First-principles data

We ran r2SCAN on rhombohedral Au₂Sn₃ (101̄1) [R3̄c, #167] (film 11.7 angstroms in thickness) and found that its surface energy is 0.47 J/m².
When orthorhombic Cu₂Se₃Si (010) [Imm2, #44] (film 11.5 angstroms in thickness) is calculated with PBEsol, the surface energy is 0.29 J/m².